First-principles data

Within r2SCAN+rVV10, Ga<sub>3</sub>O<sub>3</sub>N in R-3m, #166 is found to have a volume of 10.2 Å³/atom.